With r2SCAN + SOC, we obtain for electrons in PON (Cc) an absolute Seebeck coefficient S(T = 300 K) at doping level N = 1e+18 cm⁻³ of -508 uV/K, an absolute Seebeck coefficient S(T = 300 K) at doping level N = 1e+19 cm⁻³ of -312 uV/K, an absolute Seebeck coefficient S(T = 300 K) at doping level N = 1e+20 cm⁻³ of -135 uV/K and an absolute Seebeck coefficient S(T = 300 K) at doping level N = 1e+21 cm⁻³ of -39 uV/K.

With r2SCAN + SOC, we obtain for hole transport in lanthanum silver oxide (LaAgO2) (P6_3/mmc, #194) an absolute Seebeck coefficient S(T = 300 K) at doping level N = 1e+18 cm⁻³ of 758 uV/K, an absolute Seebeck coefficient S(T = 300 K) at doping level N = 1e+19 cm⁻³ of 560 uV/K, an absolute Seebeck coefficient S(T = 300 K) at doping level N = 1e+20 cm⁻³ of 362 uV/K and an absolute Seebeck coefficient S(T = 300 K) at doping level N = 1e+21 cm⁻³ of 172 uV/K.

With HSE06 + SOC, we obtain for conduction electrons in magnesium phosphide (MgP4) (P2_1/c, #14) an absolute Seebeck coefficient S(T = 300 K) at doping level N = 1e+18 cm⁻³ of -471 uV/K, an absolute Seebeck coefficient S(T = 300 K) at doping level N = 1e+19 cm⁻³ of -278 uV/K, an absolute Seebeck coefficient S(T = 300 K) at doping level N = 1e+20 cm⁻³ of -114 uV/K and an absolute Seebeck coefficient S(T = 300 K) at doping level N = 1e+21 cm⁻³ of -23 uV/K.

With r2SCAN + SOC, we obtain for conduction electrons in rubidium telluride (Rb2Te5) (C2/m, #12) (remark: The undoped crystal's own electrons and holes change the coefficient by 10 μV/K or more up to 10¹⁸ per cm³ at 600 K and up to 10¹⁹ at 900 K, and the second set's often at heavier doping and lower temperature too. Those values hang on the gap, and on giving electrons and holes the same relaxation time. r2SCAN usually makes a gap too narrow. HSE06 gives these bands a gap of 0.76 eV) an absolute Seebeck coefficient S(T = 300 K) at doping level N = 1e+18 cm⁻³ of -527 uV/K, an absolute Seebeck coefficient S(T = 300 K) at doping level N = 1e+19 cm⁻³ of -334 uV/K, an absolute Seebeck coefficient S(T = 300 K) at doping level N = 1e+20 cm⁻³ of -168 uV/K and an absolute Seebeck coefficient S(T = 300 K) at doping level N = 1e+21 cm⁻³ of -43 uV/K.

With r2SCAN + SOC, we obtain for hole transport in langasite-type Ba3Ga3NbSi2O14 (remark: The holes are so heavy that they may hop rather than move in bands, which the calculation assumes) an absolute Seebeck coefficient S(T = 300 K) at doping level N = 1e+18 cm⁻³ of 709 uV/K, an absolute Seebeck coefficient S(T = 300 K) at doping level N = 1e+19 cm⁻³ of 511 uV/K, an absolute Seebeck coefficient S(T = 300 K) at doping level N = 1e+20 cm⁻³ of 313 uV/K and an absolute Seebeck coefficient S(T = 300 K) at doping level N = 1e+21 cm⁻³ of 121 uV/K.

With r2SCAN + SOC, we obtain for hole transport in RbZn2(BO3)Cl2 (R32, #155) an absolute Seebeck coefficient S(T = 300 K) at doping level N = 1e+18 cm⁻³ of 672 uV/K, an absolute Seebeck coefficient S(T = 300 K) at doping level N = 1e+19 cm⁻³ of 474 uV/K, an absolute Seebeck coefficient S(T = 300 K) at doping level N = 1e+20 cm⁻³ of 276 uV/K and an absolute Seebeck coefficient S(T = 300 K) at doping level N = 1e+21 cm⁻³ of 91 uV/K.

With HSE06 + SOC, we obtain for electrons in LaIr4B4 (P42/n) an absolute Seebeck coefficient S(T = 300 K) at doping level N = 1e+18 cm⁻³ of 5 uV/K, an absolute Seebeck coefficient S(T = 300 K) at doping level N = 1e+19 cm⁻³ of 6 uV/K, an absolute Seebeck coefficient S(T = 300 K) at doping level N = 1e+20 cm⁻³ of 7 uV/K and an absolute Seebeck coefficient S(T = 300 K) at doping level N = 1e+21 cm⁻³ of 10 uV/K.

Calculations on hole transport in barium tantalum oxide (BaTa2O6) (Pbam, #55) with HSE06 + SOC yield an absolute Seebeck coefficient S(T = 300 K) at doping level N = 1e+18 cm⁻³ of 649 uV/K, an absolute Seebeck coefficient S(T = 300 K) at doping level N = 1e+19 cm⁻³ of 452 uV/K, an absolute Seebeck coefficient S(T = 300 K) at doping level N = 1e+20 cm⁻³ of 265 uV/K and an absolute Seebeck coefficient S(T = 300 K) at doping level N = 1e+21 cm⁻³ of 108 uV/K.

Calculations on electrons in GeSe2 (Fdd2) with r2SCAN + SOC yield an absolute Seebeck coefficient S(T = 300 K) at doping level N = 1e+18 cm⁻³ of -600 uV/K, an absolute Seebeck coefficient S(T = 300 K) at doping level N = 1e+19 cm⁻³ of -402 uV/K, an absolute Seebeck coefficient S(T = 300 K) at doping level N = 1e+20 cm⁻³ of -204 uV/K and an absolute Seebeck coefficient S(T = 300 K) at doping level N = 1e+21 cm⁻³ of -33 uV/K.

Calculations on hole transport in PbFCl-type NdSeF with hybrid DFT (HSE06) yield an absolute Seebeck coefficient S(T = 300 K) at doping level N = 1e+18 cm⁻³ of 550 uV/K, an absolute Seebeck coefficient S(T = 300 K) at doping level N = 1e+19 cm⁻³ of 353 uV/K, an absolute Seebeck coefficient S(T = 300 K) at doping level N = 1e+20 cm⁻³ of 167 uV/K and an absolute Seebeck coefficient S(T = 300 K) at doping level N = 1e+21 cm⁻³ of 25 uV/K.

With HSE06 + SOC, we obtain for conduction electrons in ordered SrHf0.25Ti0.75O3 (Cmmm, #65) an absolute Seebeck coefficient S(T = 300 K) at doping level N = 1e+18 cm⁻³ of -524 uV/K, an absolute Seebeck coefficient S(T = 300 K) at doping level N = 1e+19 cm⁻³ of -325 uV/K, an absolute Seebeck coefficient S(T = 300 K) at doping level N = 1e+20 cm⁻³ of -131 uV/K and an absolute Seebeck coefficient S(T = 300 K) at doping level N = 1e+21 cm⁻³ of -40 uV/K.

Calculations on hole transport in SC16 GaAs with r2SCAN + SOC (remark: The undoped crystal's own electrons and holes change the coefficient by 10 μV/K or more up to 10¹⁹ per cm³ at 300 K, up to 10¹⁹ at 600 K and up to 10²⁰ at 900 K, and the second set's often at heavier doping and lower temperature too. Those values, of which some even have their sign reversed, hang on the gap, and on giving electrons and holes the same relaxation time. r2SCAN can close a real gap) yield an absolute Seebeck coefficient S(T = 300 K) at doping level N = 1e+18 cm⁻³ of -46 uV/K, an absolute Seebeck coefficient S(T = 300 K) at doping level N = 1e+19 cm⁻³ of 145 uV/K, an absolute Seebeck coefficient S(T = 300 K) at doping level N = 1e+20 cm⁻³ of 86 uV/K and an absolute Seebeck coefficient S(T = 300 K) at doping level N = 1e+21 cm⁻³ of 29 uV/K.